formula & symmetry & method & result \\
\hline
Ba$_{3}$KO$_{6}$Ta & R$\bar{3}$c & r²SCAN shifted to the HSE06 gap & n$_{o}$(589 nm) 1.98; refractive index along the c axis at 589 nm 1.96 \\
Ag$_{8}$SnTe$_{6}$ & Pmn2$_{1}$ & r²SCAN+rVV10 shifted to the HSE06 gap & refractive index along the a axis at 589 nm 4.31; index of refraction for b-polarized light (589 nm) 3.87; refractive index along the c axis at 589 nm 4.19 \\
CrWO4 & Pc & r²SCAN+U shifted to the HSE06 gap & index of refraction for b-polarized light (589 nm) 2.31; principal refractive index at 589 nm (axis inclined 19° to c) 2.45; real part of the refractive index at 589 nm with the electric field 19° off the a axis 2.77 \\
K2Be2O3 & P21/c & r²SCAN shifted to the HSE06 gap & index of refraction at 589 nm for light polarized perpendicular to the ab-plane 1.62; index of refraction for b-polarized light (589 nm) 1.63; refractive index along the a axis at 589 nm 1.64 \\
LiO$_{8}$Pa$_{2}$Ta & Cmmm & r²SCAN shifted to the HSE06 gap & refractive index along the a axis at 589 nm 2.01; index of refraction for b-polarized light (589 nm) 2.18; refractive index along the c axis at 589 nm 2.20 \\
AgCr$_{2}$O$_{8}$Pa & I$\bar{4}$m2 & r²SCAN shifted to the HSE06 gap & n$_{o}$(589 nm) 2.64; refractive index along the c axis at 589 nm 2.58 \\
LiInI4 & P21/c & r²SCAN shifted to the HSE06 gap + SOC & index of refraction for b-polarized light (589 nm) 2.14; principal refractive index at 589 nm (axis inclined 33° to c) 2.19; real part of the refractive index at 589 nm with the electric field 36° off the a axis 2.25 \\
MnInAlS4 & Imma & r²SCAN shifted to the HSE06 gap & refractive index along the a axis at 589 nm 2.57; index of refraction for b-polarized light (589 nm) 2.60; refractive index along the c axis at 589 nm 2.59 \\
LuGaSe2 & R-3m & r²SCAN+rVV10 shifted to the HSE06 gap & n$_{o}$(589 nm) 3.24; refractive index along the c axis at 589 nm 3.42 \\
GaIrMnO$_{6}$ & C2/c & r²SCAN+U shifted to the HSE06 gap & principal refractive index at 589 nm (axis inclined 30° to c) 2.61; index of refraction for b-polarized light (589 nm) 3.56; real part of the refractive index at 589 nm with the electric field 34° off the a axis 3.09 \\
H$_{3}$INNa & P2$_{1}$/m & r²SCAN+rVV10 shifted to the HSE06 gap & principal refractive index at 589 nm (axis inclined 28° to c) 1.71; index of refraction for b-polarized light (589 nm) 1.74; real part of the refractive index at 589 nm with the electric field 41° off the a axis 1.75 \\
K$_{3}$Rb$_{2}$S$_{3}$ & I4/m & r²SCAN+rVV10 shifted to the HSE06 gap & n$_{o}$(589 nm) 1.87; refractive index along the c axis at 589 nm 1.96 \\
KTl3Cl4 & Cmmm & r²SCAN+rVV10 shifted to the HSE06 gap & refractive index along the a axis at 589 nm 2.04; index of refraction for b-polarized light (589 nm) 2.04; refractive index along the c axis at 589 nm 2.03 \\
I$_{6}$Li$_{2}$Se & R$\bar{3}$ & r²SCAN shifted to the HSE06 gap + SOC & n$_{o}$(589 nm) 4.24; refractive index along the c axis at 589 nm 4.09 \\
Ir$_{2}$Na$_{2}$PtS$_{6}$ & C2/m & r²SCAN shifted to the HSE06 gap & refractive index approximately perpendicular to (001) at a wavelength of 589 nm 3.08; index of refraction for b-polarized light (589 nm) 4.09; real part of the refractive index at 589 nm with the electric field 5° off the a axis 4.17 \\
C$_{2}$H$_{12}$N$_{2}$O$_{16}$S$_{3}$U$_{2}$ & P1 & r²SCAN+rVV10 shifted to the HSE06 gap & n (λ = 589 nm, E at 20° to b) 1.69; principal refractive index at 589 nm (axis inclined 20° to c) 1.69; index of refraction at 589 nm approximately perpendicular to the bc-plane 1.73 \\
C$_{4}$H$_{4}$O$_{5}$N & P$\bar{1}$ & r²SCAN+rVV10 shifted to the HSE06 gap & principal refractive index at 589 nm (axis inclined 50° to c) 1.56; real part of the refractive index at 589 nm with the electric field 37° off the a axis 1.77; principal refractive index at 589 nm (axis inclined 41° to c) 1.88 \\
C$_{10}$H$_{24}$CoN$_{2}$O$_{16}$S$_{2}$ & P$\bar{1}$ & r²SCAN+U+rVV10 shifted to the HSE06 gap & real part of the refractive index at 589 nm with the electric field 30° off the a axis 1.54; n (λ = 589 nm, E at 44° to b) 1.72; n (λ = 589 nm, E at 47° to b) 1.86 \\
AgBr$_{4}$Na & P2$_{1}$/c & r²SCAN+rVV10 shifted to the HSE06 gap & index of refraction at 589 nm for light polarized perpendicular to the ab-plane 3.11; index of refraction for b-polarized light (589 nm) 2.05; refractive index along the a axis at 589 nm 2.27 \\
ZrGeTeSe3 & Cmc21 & r²SCAN+rVV10 shifted to the HSE06 gap & refractive index along the a axis at 589 nm 4.01; index of refraction for b-polarized light (589 nm) 3.42; refractive index along the c axis at 589 nm 3.90 \\
Na$_{6}$OPo$_{2}$ & P$\bar{3}$m1 & r²SCAN shifted to the HSE06 gap & n$_{o}$(589 nm) 2.56; refractive index along the c axis at 589 nm 2.60 \\
C$_{6}$H$_{12}$N$_{2}$O$_{7}$Te & P$\bar{1}$ & r²SCAN+rVV10 shifted to the HSE06 gap & n (λ = 589 nm, E at 28° to b) 1.57; principal refractive index at 589 nm (axis inclined 39° to c) 1.82; real part of the refractive index at 589 nm with the electric field 34° off the a axis 1.86 \\
Tl2ZrCl5F & I4mm & r²SCAN+rVV10 shifted to the HSE06 gap & n$_{o}$(589 nm) 2.02; refractive index along the c axis at 589 nm 2.01 \\
Na2TiS3 & C2/m & r²SCAN shifted to the HSE06 gap & index of refraction at 589 nm for light polarized perpendicular to the ab-plane 2.84; index of refraction for b-polarized light (589 nm) 3.37; refractive index along the a axis at 589 nm 3.50 \\
V(C4O4)(OH)·3H2O & P-1 & r²SCAN+U+rVV10 shifted to the HSE06 gap & n (λ = 589 nm, E at 27° to b) 1.53; real part of the refractive index at 589 nm with the electric field 55° off the a axis 1.92; principal refractive index at 589 nm (axis inclined 16° to c) 1.96 \\
O$_{5}$Te$_{2}$Tl$_{2}$ & P2$_{1}$/c & r²SCAN+rVV10 shifted to the HSE06 gap & real part of the refractive index at 589 nm with the electric field 48° off the a axis 2.30; principal refractive index at 589 nm (axis inclined 22° to c) 2.40; index of refraction for b-polarized light (589 nm) 2.47 \\
Ac$_{3}$Al$_{2}$O$_{9}$Rh & P$\bar{3}$m1 & r²SCAN shifted to the HSE06 gap & n$_{o}$(589 nm) 2.12; refractive index along the c axis at 589 nm 2.13 \\
C$_{12}$H$_{19}$Cl$_{3}$O$_{2}$ & P2$_{1}$ & r²SCAN+rVV10 shifted to the HSE06 gap & real part of the refractive index at 589 nm with the electric field 39° off the a axis 1.61; index of refraction for b-polarized light (589 nm) 1.64; principal refractive index at 589 nm (axis inclined 22° to c) 1.66 \\
Ag$_{2}$Cr$_{2}$Se$_{6}$Ti & P$\bar{3}$1m & r²SCAN shifted to the HSE06 gap & n$_{o}$(589 nm) 3.97; refractive index along the c axis at 589 nm 3.90 \\
AsI$_{6}$Li$_{2}$Rb & R$\bar{3}$ & r²SCAN+rVV10 shifted to the HSE06 gap & n$_{o}$(589 nm) 2.46; refractive index along the c axis at 589 nm 2.34 \\
CsDyVBr6 & P312 & r²SCAN+U+rVV10 shifted to the HSE06 gap & n$_{o}$(589 nm) 1.77; refractive index along the c axis at 589 nm 1.76 \\
H$_{9}$KRbRe & Pnma & r²SCAN shifted to the HSE06 gap & refractive index along the a axis at 589 nm 1.72; index of refraction for b-polarized light (589 nm) 1.71; refractive index along the c axis at 589 nm 1.72 \\